| Crystal | Space group | System | Functional | Remark | Result |
|---|---|---|---|---|---|
| WCr5 | P-1 | - | PBEsol | - | volume 12.0 Å³/atom |
| ScCu3Ga2 | P63/mmc | neutral Ga interstitial, 36-atom host supercell | LDA | - | density of states within about 0.4 eV of the Fermi level 0.340 states/eV per atom |
| Pd6InSb | P-6m2 | - | PBEsol | - | lattice constant a 5.642 Å; lattice constant c 4.556 Å; density 11.57 g/cm³; mean distance to the nearest neighbour 2.798 Å; mean distance from Pd to its 12 nearest neighbours 2.810 Å |
| MgZrN2 | - | (001) film, ~11 Å slab cut parallel to the {11-20} planes of the hexagonal parent structure | HSEsol | - | ionization potential 4.24 eV |
| Zn2Si3O8 | C2/m | Cd atom occupying a Zn lattice site, on 1 of 6 sublattice sites | r2SCAN+D3(BJ)-ATM | - | substitution energy 1.61 eV |
| Sc2BiSbSe6 | Cm | - | r2SCAN+D3(BJ) | - | volume 25.9 Å³/atom |
| Sc4GeAsTe2 | P2/m | neutral Sc vacancy (next to 2 As, 1 Ge and 3 Te), 32-atom supercell, referenced to the pure elements | HSE06 | doubtful: it includes the strain energy of another functional's geometry | formation energy 2.56 eV |
| SnP2O6F2 | P-3 | sheet, 1 monolayer | HSE06+D3 | - | mean distance to the nearest neighbour 1.560 Å; height between the outermost atoms 6.256 Å; lattice constant a 5.047 Å |
| BaSr2O | Fd-3m | La atom occupying a Sr lattice site, on 1 of 16 sublattice sites | r2SCAN+rVV10 | doubtful: the moment doesn't fit the electron count, so bands are partly filled on this k-mesh | net spin moment of the cell 3.316 μB; largest spin moment on one atom 0.211 μB |
| (010) K2HOCl surface | P21/m | 8.3 Å slab | r2SCAN | - | ionization potential 5.03 eV |
| Ba4Mn3NiAs4N2 | P1 | - | HSE06 | doubtful | theoretical band gap 0.00 eV |
| Ta4W3Mo | Pmmm | - | r2SCAN | - | density of states within about 0.4 eV of the Fermi level 0.765 states/eV per atom |
| Cd2Zn4S3Te3 | P3m1 | Sb atom occupying a Cd lattice site (next to 3 S and 1 Te), on 1 of 8 sublattice sites | HSE06 | - | lattice constant a 4.206 Å; lattice constant c 20.75 Å; mean distance from the doped site to its 4 nearest neighbours 2.828 Å; change in volume per atom 0.994 % |
| Ta2NbVN4 | P-6m2 | (11-20) surface, 4.3 Å film | PBEsol | - | surface energy 3.32 J/m2 |
| MgRuFeP2 | I-4m2 | Co atom occupying a Ru lattice site, on 1 of 5 sublattice sites | PET-OMat-S (machine-learned potential) | - | substitution energy -0.01 eV |
| BaAgAlSn2 | C2 | - | r2SCAN | - | volume 27.1 Å³/atom |
| Ga2Al2NP3 | Pm | Cd atom occupying an Al lattice site (site 1 of 4), on 1 of 8 sublattice sites | r2SCAN+SOC | - | theoretical widest gap near the Fermi level 0.564 eV; theoretical gap between filled and empty levels 0.000 eV |
| Y3Ru2Ni | P4/mmm | - | r2SCAN | - | lattice constant a 3.404 Å; lattice constant c 10.05 Å; density 7.523 g/cm³; mean distance to the nearest neighbour 2.914 Å; mean distance from Y to its 8 nearest neighbours 2.933 Å |
| Mg3Rh3Ge | R-3m | neutral Ge vacancy, 28-atom host supercell | OFR2 | - | density of states within about 0.4 eV of the Fermi level 0.304 states/eV per atom |
| Ti2MoAl5 | P4/mmm | neutral Ti-on-Al antisite defect (next to 8 Al and 4 Mo), 32-atom supercell, referenced to the pure elements | HSE06 | doubtful: it includes the strain energy of another functional's geometry | formation energy -0.60 eV |
| Mg2HgZn5S8 | P3m1 | neutral Zn vacancy (site 3 of 5), 64-atom host supercell | mBEEF | doubtful | net spin moment of the cell 2 μB |
| La3CdO4 | Pm-3m | P atom occupying an O lattice site (next to 6 La), 25% P-doped | r2SCAN | - | lattice constant a 5.446 Å; mean distance from the doped site to its 6 nearest neighbours 2.723 Å; change in volume per atom 20.05 % |
| (100) ZrTa2C surface | Cmmm | 7.2 Å slab | PBEsol+SOC | - | work function 4.40 eV |
| VNi | - | (110) film, about 9 Å thick ({100} on the underlying cubic axes), with Co for the outermost Ni | HSE06 | - | work function 4.39 eV |